Simulation summary

MgGeZnO3 [P3m1] by DFT-LDA -> CBM effective mass 1.43 m_0
Cu2CdWO4 [I4mm] by PET-MAD-S 1.6 (machine-learned potential) -> V/N 16.9 Å³ per atom
AlBNAs [P-6m2] by PET-OMAD-S+D3(BJ) (machine-learned potential) -> shear modulus (VRH average) 37.65 GPa, VRH-averaged elastic modulus E 98.34 GPa, single-crystal elastic constant C11 394.2 GPa, single-crystal elastic constant C12 165.7 GPa, single-crystal elastic constant C13 8.54 GPa, single-crystal elastic constant C33 39.65 GPa
TiSe [P63/mmc] by WC -> electronic density of states near the Fermi level (within about 0.2 eV) 0.571 states/eV per atom
beta-H2CdO2, under uniaxial strain of -0.5% in the [0001] direction by PBE+D3(BJ) -> static dielectric constant 8.0
Ca3MgF8 [Cmmm], under biaxial strain of -1% in the (010) plane by GGA-PBE -> lattice constant a 7.483 angstrom, lattice parameter b 10.85 angstrom, lattice constant c 3.805 angstrom, ρ 3.189 g cm⁻³, avg. NN distance rNN 2.259 angstrom, d_min(Mg–first shell) 2.194 angstrom
Pb3HgTe4 [R3m] by GGA-PBEsol -> reciprocal of the direction-averaged inverse hole effective mass 0.402 m_0
Fe3V2CrO8 [R-3m] by PBE+U -> lattice constant a 6.041 angstrom, lattice constant c 15.04 angstrom